Calculated properties

Formula	Symmetry	Case	Theory	Remark	Result	experiment
MgO	P63mc	(10-10) slab, 11.3 Å thick layer	BEEF-vdW	-	surface energy per unit area 1.53 J/m²	MgO (Fm-3m): mean surface energy 1 J/m² (298 K, in vacuum)
Sc3PdNi2	P4/mmm	(110) surface, 6.7 Å film	r²SCAN+rVV10	-	surface energy per unit area 1.60 J/m²	-
MgAlB4	P6/mmm	-	r2SCAN	-	density of states N(E) averaged over approximately EF ± 0.2 eV 0.104 states/eV per atom	-
PtPd2Tl	P4/mmm	-	SOGGA	-	density of states N(E) averaged over approximately EF ± 0.4 eV 0.813 states/eV per atom	-
MnFe2Ni3	P4/nmm	(100) slab, 10.4 Å thick layer	PBEsol	-	surface energy per unit area 2.67 J/m²	-
ordered Hg0.5Zn0.5S	-	slab cut parallel to the (110) plane, ~8 Å thick, indexed on the ordered crystal's axes, outermost S replaced by Se	r2SCAN	-	valence band maximum below the vacuum level 5.89 eV	-
Sr2NiCu3Si2	P3m1	(11-20) slab, 10.2 Å thick layer	r2SCAN	-	surface energy per unit area 1.12 J/m²	-
MnAl12	Im-3	Pb substituting for Al, 1 in 24	r2SCAN	-	density of states N(E) averaged over approximately EF ± 0.4 eV 0.295 states/eV per atom	-
1T-PdS2	-	-	r²SCAN+D3(BJ)	-	unit-cell parameter a 3.555 Å; c 4.773 Å; density 5.420 g/cc; mean NN distance 2.392 Å; mean interatomic distance between sulfur and its 3 nearest neighbouring atoms 2.392 Å	PdS2 (phase not stated): density 4.92 g/cm³ (phase prepared at 63 kbar, 1450 C, pycnometry)
Li3Hg2In3Se3S5	P1	-	HSE06	-	computed electronic band gap 2.11 eV	-
Mg2CuAs2O8	P-1	-	SCAN	-	largest local magnetic moment (spin contribution) 0.700 μB	-
NbMo7	R-3m	neutral niobium-on-molybdenum antisite defect (site 1 of 3), niobium-rich, 32 atoms/cell	r²SCAN+D3(BJ)-ATM	-	formation enthalpy -0.38 eV	-
MgB2C2	Pnnm	neutral Mg vacancy, 60-atom cell	HSE06	-	computed maximum bandgap in the neighbourhood of the Fermi energy 1.926 eV; computed energy separation between the highest filled and lowest empty states 0.000 eV	-
TiSn2PtSe8	P3m1	indium on the tin site (site 1 of 2), site fraction 1/6	HSEsol	doubtful	cell spin magnetic moment 0.500 μB; largest local magnetic moment (spin contribution) 0.083 μB	-
ZrTiN2	I41/amd	(001) surface, 10.9 Å film	LDA	-	density of states N(E) averaged over approximately EF ± 0.2 eV 0.424 states/eV per atom	-
YCoAl2	-	(001) film, about 14 Å thick	HISS	-	computed electronic band gap 0.00 eV	-
Fe5O8	C2/m	-	PBEsol	-	density of states N(E) averaged over approximately EF ± 0.4 eV 0.652 states/eV per atom; near-EF spin polarization -71.46 %; Hill-averaged shear modulus GH 63.72 GPa; polycrystalline Young's modulus (Hill) 172.4 GPa; largest local magnetic moment (spin contribution) 3.547 μB; VRH Poisson's ratio 0.353	-
BiInS3	Pnma	(001) slab, 19.5 Å thick layer	SG4	doubtful: it includes the strain energy of another functional's geometry	surface energy per unit area 0.10 J/m²	-
AgCu4Bi	F-43m	-	HSE03	doubtful	density of states N(E) averaged over approximately EF ± 0.4 eV 0.166 states/eV per atom	-
Ir2PdSi2	P4/mbm	neutral vacancy on the silicon sublattice, 40-site supercell, all Δμ = 0 relative to the elemental phases	r2SCAN	-	formation enthalpy 2.19 eV	-
In4Ga3P6As	R3m	germanium on the phosphorus site (site 1 of 6), site fraction 1/18	rVV10	doubtful: it includes the strain energy of another functional's geometry	ΔE_sub 0.97 eV	-
K2PdS2	Cmc21	-	AM05	-	CBM effective mass 0.75 m_e	-
AgSbS2	P2/c	(001) slab, 5.4 Å thick layer	HSEsol	-	valence band maximum below the vacuum level 5.78 eV	-
ScRuIn	I4mm	(110) slab, 7.1 Å thick layer	PBEsol	-	work function φ 4.22 eV	-
orthorhombic Ta3N5	-	ruthenium on the tantalum site (site 2 of 2), site fraction 1/18	vdW-DF2	-	cell spin magnetic moment 2.995 μB; largest local magnetic moment (spin contribution) 1.708 μB	-
CuAlTe2	Pm	nanosheet, 3-layer slab	rVV10	-	valence band maximum below the vacuum level 4.57 eV	-
CuAlSTe	Cc	antimony on the tellurium site, site fraction 1/8	HSE06	-	computed maximum bandgap in the neighbourhood of the Fermi energy 1.507 eV; computed energy separation between the highest filled and lowest empty states 0.779 eV; cell spin magnetic moment 1 μB; largest local magnetic moment (spin contribution) 0.236 μB	-
Ti3Ir2Pt	P4/mmm	-	PBEsol	-	formation energy from the elements -0.87 eV/atom	-
Ta3In	P4/mmm	(110) slab, 12.1 Å thick layer	PBEsol	-	work function φ 4.83 eV	-
BaZrO3	I4/mcm	calcium on the zirconium site, 25% Ca-doped	HSE12s	-	computed maximum bandgap in the neighbourhood of the Fermi energy 4.087 eV; computed energy separation between the highest filled and lowest empty states 0.000 eV; cell spin magnetic moment 2 μB; largest local magnetic moment (spin contribution) 0.520 μB	undoped BaZrO3 (cubic perovskite, Pm-3m): band gap 5.3 eV
Y2RuNi	P4/mmm	(110) slab, 9.5 Å thick layer	PBEsol	-	surface energy per unit area 1.54 J/m²	-
V2NbTa2C5	R3m	-	HSE06	-	density of states N(E) averaged over approximately EF ± 0.4 eV 0.347 states/eV per atom	-